DFT (PBEsol) gives a NbSiSb(1 0 1) slab in P4/nmm, no. 129 (6.6 Å thick layer) a surface energy of 1.8 J/m².
MVS predicts that Rb2Cu2ZrS4 in C2/m, no. 12 (remark: doubtful: the gap is so narrow that the bands may be inverted) has a hole mass (harmonic mean over directions) of 0.819 m_e.
HSE03 predicts that a RbAgF2(10-10) slab in R-3m, no. 166 (5.9 Å thick layer) has a theoretical smallest direct gap of 3.305 eV.
SCAN+rVV10 gives Ta2CrWN2 in P4mm a density of states within about 0.4 eV of the Fermi level of 0.296 states/eV per atom and an energy of mixing from TaCrN and TaWN in the P4/nmm structure of -11.20 meV/atom.
MACE-MPA-0 (machine-learned potential) predicts that Ru4SeCl9Br2 in Pmm2, no. 25 (large pair separation) (remark: doubtful: it includes the strain energy of another functional's geometry) has an interaction energy of the pair (negative for attraction) of -0.073 eV.
GW (G0W0 from HSE06) gives scheelite SrWO4 in I41/a a theoretical band gap of 7.1 eV.
DFT (PBEsol) gives Au substituting for Ni (next to 4 Co, 2 Fe, 2 Mn and 4 Ni) in MnFeCo2Ni4 in P-4m2 (1 in 16) a density of states within about 0.4 eV of the Fermi level of 1.061 states/eV per atom, a spin polarisation near the Fermi level of -9.82 %, a net spin moment of the cell of 43.58 μB and a largest spin moment on one atom of 3.012 μB.
PBEsol+DMFT predicts that GdNiO3 in Pnma has a largest lasting moment of a d shell in the paramagnet of 0.622 μB, a largest instantaneous moment of a d shell of 1.369 μB and a mass enhancement of the quasiparticles of 2.721.
HSE06 hybrid DFT gives Ba2CaAl2P4 in C2/m, no. 12 a formation energy of -1.1 eV per atom.
DFT (PBEsol) predicts that the (11-20) surface of Zn5SSe3Te in R3m (8.0 Å film) has a surface energy of 0.3 J/m².
r2SCAN+D3(BJ) gives WReS3Se in Cm a volume of 18 Å³ per atom.
r2SCAN meta-GGA gives LaIr2Ge in I4_1/amd, no. 141 a lattice constant a of 4.193 Å and a lattice constant c of 36.04 Å.
OFR2 gives Al substituting for Co in C15 TiCo2 in Fd-3m (1 in 16) (remark: doubtful: it includes the strain energy of another functional's geometry) a substitution energy of -0.5 eV.
HSE06 hybrid DFT predicts that an orthorhombic ZnSnN2(1 0 0) slab in Pna2_1, no. 33 (8.8 Å thick layer) has a theoretical band gap of 0.9 eV.
BEEF-vdW predicts that NbPd6Cu in P4/mmm, no. 123 has a density of states within about 0.4 eV of the Fermi level of 0.744 states/eV per atom.
DFT (PBEsol) gives a CaPdBi(1 0 0) slab in Pnma, no. 62 (11.1 Å thick layer) (remark: doubtful: the cells may differ in a second way, such as a distortion that only some of them made, so their differences needn't come from the stated change) a work function of 3.9 eV.
PET-OMAD-S (machine-learned potential) gives RbNaSe in P4/nmm, no. 129 a shear modulus (Hill average) of 11.09 GPa, a Young's modulus (Hill average) of 28.14 GPa, an elastic constant C11 of 37.60 GPa, an elastic constant C12 of 6.64 GPa, an elastic constant C13 of 15.78 GPa and an elastic constant C33 of 31.06 GPa.
LAK predicts that WS2O in P6/mmm, no. 191 (remark: doubtful: it includes the strain energy of another functional's geometry) has an energy of mixing from WO3 and WS3 in the P6/mmm structure of -25.54 meV/atom.
GAM predicts that a Ga2AlN2P(1 0 0) slab in Imm2, no. 44 (10.2 Å thick layer) has an ionization energy of 5.4 eV.
r2SCAN+SOC gives CdSn3Se4 in R-3m, no. 166 (remark: doubtful: it includes the strain energy of another functional's geometry) a formation energy of -0.5 eV per atom.
rVV10 gives Se substituting for Te in SnTe2 in C2/m (1 in 16) a lattice constant a of 7.669 Å, a lattice constant b of 4.431 Å, a lattice constant c of 5.725 Å, a mean distance from the doped site to its 6 nearest neighbours of 3.186 Å and a change in volume per atom of -1.215 %.
PET-MAD-S 1.6+D3(BJ) (machine-learned potential) predicts that a neutral Zn-on-Cd antisite in Cd2Zn3SSe4 in C2 (40-atom cell, from the pure elements) has a formation energy of -0.2 eV.
HSE06 hybrid DFT gives orthorhombic CdP2 a theoretical widest gap near the Fermi level of 2.106 eV and a theoretical gap between filled and empty levels of 2.106 eV. When CdP2 (phase not stated) is measured, the band gap is 1.93 eV (approximate).
r2SCAN meta-GGA predicts that VW4O12 in I4/mmm has a density of states within about 0.4 eV of the Fermi level of 0.292 states/eV per atom, a spin polarisation near the Fermi level of 27.45 % and a largest spin moment on one atom of 2.105 μB.